r²SCAN + transition-state theory run on interstitial hydrogen in amorphous indium tin zinc oxide (In:Sn:Zn = 1:1:1), 150-atom sample no. 1 (remark: a learned potential made the glass; not checked against measurements) finished: DH/DD at 100 °C = 3.0, DH/DD at 200 °C = 2.2, DH/DD at 300 °C = 1.8, DH/DD at 400 °C = 1.6